Simulation summary

Q: What does PET-OMat-S (machine-learned potential) give for HfRu2Cd (P4/mmm, No. 123) (remark: without LO-TO splitting)?
A: The ω_max(Γ) is 228 cm^-1.